DFT results

Q: What does r2SCAN give for SnWO5 (Pmc21) (+1% uniaxial strain along [001])?
A: The total (electronic + ionic) dielectric constant is 8.0.

Task: estimate the PBEsol result for ordered Al₀.₂₅Ga₀.₇₅N (P4̄3m, No. 215) (using the Sc₃AlN₄ cell parameters) (remark: doubtful).
Answer: total (electronic + ionic) dielectric constant 13.8